First-principles data

r2SCAN predicts that indium substituting for zinc (In<sub>Zn</sub>) in ordered Mg<sub>0.25</sub>Zn<sub>0.75</sub>Se (P-43m, no. 215) (an ordered alloy) has a distance from the In atom to its nearest neighbour, Se (charge +1) of 2.57 Å and a displacement of the In atom from the lattice site (charge +1) of 0.00 Å.